Simulation summary

At the rev-vdW-DF2 level, WSnSe4 in P3m1 shows a N(E) within ~0.2 eV of EF of 0.294 states/eV per atom.